Compound, System, Functional, Remark, Result
trivalent Si center back-bonded to two Si atoms and one O atom near the Si(001)/Al2O3 interface, "0.6 Å into the Si from interface 2, the lower (001) face of Si against Al2O3, total charge 0, reaction: Si• + NH3 → Si-NH2 + H", RPBE, "one path at one site in one model; the bonds that change differ from those named; the released atom ends up bonded, not free; not checked against measurements", "Ea,rev 0.87 eV"
a-In-Zn-O (cation ratio In:Zn = 2:1), "O atom (bonded to 3 In and 1 Zn; 3.17 Å from the defect) at interstitial H (charge -1; as H on metal; nearest metals In at 1.9 Å, In at 1.9 Å, In at 2.5 Å, In at 3.1 Å and In at 3.4 Å)", DFT-r2SCAN, "such values missed their lab check; a learned potential made the glass; the structure isn't a minimum in HSE06; usually not the lowest form at this charge; includes a lasting rearrangement of the glass; the sign means little, as η is near 1", C_Q (e²qQ/h) of ¹⁷O 3.19 MHz; EFG asymmetry parameter η 0.94